Computed values

We ran r2SCAN+rVV10 with HSE06 band edges on the Fd-3m LaNi2(110)/F-43m AlAs(110) interface (remark: this method failed a lab check: a barrier's change between two metals on one substrate) and found that its electron barrier is 0.858 eV and its hole barrier is 1.12 eV.